Computed values

According to GGA-PBEsol, Ru atom migration along the coincidence-matched Rh(111)/TiN(111) heterointerface with Ti-terminated TiN (16:13 coincidence cell, rotation angle 13.9°, TiN strained by -0.4% and -0.4%) (remark: the same calculation in r2SCAN missed its lab check; an idealized interface; metastable, as the host can rebuild around the defect) has a migration energy of the Ru–vacancy pair on Rh sites along [-101] of 2.44 eV and a migration energy of the Ru–vacancy pair on Rh sites along [1-21] of 2.44 eV.

At the r²SCAN level, TaAl3 [I4/mmm, no. 139] (D0₂₂, (110)[1-11] shear, other stress components relaxed) shows a strain along the plane normal under 1.4% shear of 0.0 %, a strain along the plane normal under 3.5% shear of 0.0 %, a strain along the plane normal under 7% shear of 0.1 %, a strain along the plane normal under 10.5% shear of 0.1 %, a strain along the plane normal under 14% shear of 0.2 % and a strain along the plane normal under 17.5% shear of 0.2 %.

According to PBEsol + Landauer transport, N solute at the Σ19(116)[1-10] symmetric tilt GB in bcc W (interstitial solute, 3.23×10¹⁴ atoms/cm²) (remark: the same calculation in r2SCAN missed its lab check on pure metals' clean boundaries; the functionals differ widely on the added resistance; may not be converged) has an excess specific resistance relative to the clean boundary of -0.080 fΩ m², an areal resistance of 1.10 fΩ m², an electron reflection coefficient R (mean) of 51.3 % and an area-normalized Landauer conductance of 0.4667 ×10¹⁵ S/m².

At the DLPNO-CCSD(T)/CBS//B3LYP-D4 plus ωB97M-V/SMD solvation level, the aqueous reaction H3PO4 + GeF3(NH2) → NH3 + P(O)(OH)2(OGeF3) (undissociated molecules at 1 mol/L in pure water, no explicit solvent) (remark: checked against only a few measurements) shows a Gibbs free energy of reaction at 25 °C of 24.9 kJ/mol.

According to LAK on r²SCAN geometries, Mg-substituted BP (F-43m, B-site dopant fraction 6.25%, dopant concentration 2.7×10²¹ cm⁻³) (neutral dopants in a periodic supercell, undoped r2SCAN lattice parameters, without SOC) (remark: not checked against measurements; its carriers are neither clearly free nor bound) has a host-core-aligned shift of the conduction band minimum (CBM) with doping of 0.186 eV, a conduction-band-edge spectral weight after doping of 89 % and a Mg-projected weight of the conduction-band edge of 1.7 %.

At the LAK on r²SCAN geometries level, an O atom (bonded to 1 In and 2 Ga; 3.67 Å from the defect) at interstitial H (charge +1; as a hydroxyl; nearest metals Ga at 2.5 Å, In at 2.7 Å, In at 2.8 Å, Ga at 3.1 Å and In at 3.1 Å) in amorphous In-Ga oxide (In:Ga = 2:1) (remark: such values missed their lab check; a learned potential made the glass; includes a lasting rearrangement of the glass) shows a C_Q(¹⁷O) of -4.41 MHz.

According to r²SCAN+rVV10 with HSE06 band edges + a hydrogenic model with r²SCAN's band mass, Al on Pb's site in rock-salt PbSe [Fm-3m] (with chemical potentials relative to the elements of 0 eV for Al and 0 eV for Pb) (remark: not checked against measurements) has a formation energy at the VBM for charge state 0 of 0.39 eV.

At the r²SCAN+rVV10 level, the Al_4 cluster on a 1T-SnS2 monolayer (minimum-energy configuration found, non-reacted with the surface) (remark: this method missed its lab check; the intact adatom is only metastable; rests on an intact structure that is metastable against reacting with the surface; the flat form isn't level) shows a binding energy per atom relative to isolated adatoms (positive = bound) of 0.62 eV and a dissociation energy for loss of one atom as an isolated adatom of 1.45 eV.

According to r²SCAN on HSE06 geometries, Ru at the Zr position in monoclinic ZrO2 [P2_1/c, no. 14] (charge +1, spin 3/2, about C1 symmetry, nucleus: O with 1 Ru at 2.04 Å and 3 Zr at 2.19 to 2.34 Å, 2.04 Å from the atom with the most spin) has a ¹⁷O NQCC of -3.31 MHz and a spin density integrated over the atom's Voronoi cell of 0.089 electrons.

According to G0W0@ωB97X-D3(BJ)//ωB97X-D3(BJ), gaseous B(tBu)Cl2 (name: (tert-butyl)dichloroborane) has a binding energy of occupied level 13, counted from the highest, with levels of like energy grouped of 19.2 eV.

According to rev-vdW-DF2, an ordered monolayer of the alkyne C10H18 (R-C≡CH → RCC* + ½ H2, R = octyl) on bare Ni(111) (4.81 molecules per nm², 1 per cell) (remark: this kind of calculation missed its lab check; such tilts were far too large) has an inclination of the molecular tails to the surface normal of 24 degrees.

According to r²SCAN on r²SCAN+rVV10 geometries, Sn-substituted 2H-MoSe2 (P63/mmc, 4.17% of Mo replaced, N_Sn = 6.7×10²⁰ cm⁻³) (layered bulk, neutral dopants in a periodic supercell, undoped r2SCAN+rVV10 lattice parameters, without SOC) (remark: not checked against measurements) has a Sn-projected weight of the conduction-band edge of 1.6 % and a CB edge exchange splitting (minority spin minus majority spin) of 0.112 eV.

According to r²SCAN on r²SCAN+rVV10 geometries, a C atom (bonded to 3 H and C; one of 3 alike) of intact adsorbed tBuOH on Ir(111)-(2×2) with 0.25 ML of O in fcc sites (adsorption density 0.98 nm⁻²) (remark: the hole is probably overscreened in this small cell) has a Q_Bader of C (final state, incl. core-hole charge) of -1.10 e and a Bader electrons gained by the adsorbate upon core-hole creation (overestimates the charge transfer) of 0.22.

According to HSE, near-interfacial V_O in an amorphous Al2O3/SiO2 bilayer, both layers amorphous (d = 3.2 Å from interface 2 into a-Al2O3, local coordination 3 × Al) (remark: one site in one model; this method missed its lab check) has an isotropic Al-27 hyperfine coupling constant of the atom with the largest spin density, charge state -1 of 443.5 MHz.

At the rev-vdW-DF2 level, the sublimation 1/4 Zn4(C5H9O2)4(Et)4(s) → ZnC7H14O2(g) (C5H9O2 has SMILES [O-]CC1CCCO1) (molecular solid crystallizing in I41/a, primitive cell containing 2 formula units) (remark: this method missed its lab check on differences between like compounds; this functional's sublimation energies depend on the pseudopotentials) shows a static sublimation energy without vibrational contributions of 131.8 kJ/mol and a subl. enthalpy (298 K) of 128.8 kJ/mol.

According to PBE0-D3(BJ)/SMD//B3LYP-D4, the aqueous cleavage of the Si-Ge bond of Si(OH)-Ge at a corner of a ten-atom cage cut from silicon and capped with H, as on a (111) face, with Si elsewhere (a cluster model of SiGe) by OH⁻ (3 further explicit waters, etchant at 1 mol/L, direct path with no adduct) (remark: this method missed its lab check; the change with temperature is unreliable; ωB97M-V's barriers for Ge and SiGe are far above those from measured etch rates) has a log10 of the Eyring rate constant per bond (s⁻¹) at 80 °C and 1 M etchant of 2.5.

At the r²SCAN level, an In atom (bonded to 4 O at 2.01 to 2.15 Å) in In-Zn-O in the amorphous phase (In:Zn at. ratio 5:1) (no defects, quench #3) (remark: such values missed their lab check, which had only other elements; a learned potential made the glass) shows a ¹¹⁵In nuclear quadrupole coupling constant (C_Q) of -378 MHz and an EFG asymmetry parameter η of 0.87.

At the r²SCAN level, Zr migration by the vacancy mechanism in Ru2Al3 [I4/mmm] (on Al's site, paired with a vacancy of Al) (remark: this method missed its lab check; a lower, disordered structure isn't counted; an upper bound) shows an E_a for diffusion at constant c_v of 1.47 eV.

According to ωB97M-V/SMD//B3LYP-D4, the wet-etch step cleaving the Si-H bond of Si(GeH3)3-H (SiGe cluster model) with HF2⁻ and NH4⁺ in water (3 more waters included explicitly, 1 mol dm⁻³ etchant with its components already associated, proceeds associatively) (remark: this method missed its lab check) has a ΔG_RC relative to isolated reactants (T = 25 °C) of 24.3 kJ/mol, a free energy of the adduct intermediate relative to the isolated reactants at 25 °C of 66.7 kJ/mol, a free energy of the second transition state (Si–H bond breaking and hydrogen transfer) with respect to the isolated reactants at 25 °C of 88.7 kJ/mol and a ΔG(separated reactants → product complex) at 25 °C of -32.6 kJ/mol.

At the r²SCAN+rVV10 level, a Cl atom (bonded to 3 Au of the surface) of the adsorbed product of the step MoCl5 → MoCl4* + Cl* on pristine Au(111) (adsorption density 0.86 nm⁻²) (remark: the real surface's full reconstruction is left out; the product may have lower forms) shows a d_min(Cl_ads–Au_surf) of 2.61 Å, a length of the longest bond from chlorine to surface gold of 2.64 Å and a Δz above the uppermost heavy atom of the adsorbate-free surface of 1.9 Å.

According to rev-vdW-DF2 with HSE06 band edges, Re at the Zn position in MgZnSe2 [P-4m2, no. 115] (ordered alloy, chemical potentials referenced to the elemental phases) (remark: not checked against measurements) has a defect formation energy at mid-gap of 4.75 eV and a ground-state defect charge for E_F − E_V = E_g/2 of 1 e.

According to HSE06 ΔSCF on r²SCAN geometries, a germanium–oxygen divacancy in alpha-quartz GeO2 (charge -2, atom: O with 1 Ge at 1.68 Å, 2.0 Å from the defect) (remark: such values missed their lab check; an unsure alignment) has an O 1s binding energy shift with respect to the pristine bulk of -3.82 eV.

According to optB88-vdW//rev-vdW-DF2, θ-CuAl2(101), Al/Cu-terminated, covered by an atomic F adlayer (simulation cell of 1.41 nm² in the surface plane) (remark: not checked against measurements; the surface itself rearranges) has an adsorbate formation energy averaged over the layer, 6.4 nm⁻², with the chemical potential set by F2(g) of -4.35 eV.

According to r²SCAN, Al on Ag's site next to a vacancy of Ag in Ag [Fm-3m] (in the lowest form on its migration path) (remark: a rival form or path lies close; the same calculation in PBEsol missed its lab check) has an algebraically smallest eigenvalue of P_ij, the elastic dipole tensor (positive if the crystal expands) of -5.8 eV, a P_2, elastic dipole tensor eigenvalue with P_1 ≤ P_2 ≤ P_3 (positive for expansion) of -4.9 eV and a highest principal component of the elastic dipole tensor, P_max (positive for expansion of the host) of -4.9 eV.